First-principles data

compound  system  functional  remark  NQCC C_Q for ¹⁷O [MHz]  ηQ
indium gallium oxide (amorphous, 1 In per 2 Ga)  O atom (of a hydroxyl; neighbours Ga at 1.85 Å (which has 4 O), In at 2.15 Å (6 O); H at 0.974 Å; 0.97 Å from the defect) at interstitial H (charge +1; as a hydroxyl; nearest metals Ga at 2.4 Å, In at 2.6 Å, In at 2.7 Å, In at 3.0 Å and Ga at 3.1 Å)  LAK on r2SCAN geometries  such values missed their lab check; a learned potential made the glass; the sign means little, as η is near 1  -7.01  0.95
amorphous In2O3  O atom (bonded to 4 In at 2.09 to 2.38 Å), defect-free, quenched sample 6  r²SCAN  such values missed their lab check; a learned potential made the glass  2.68  0.41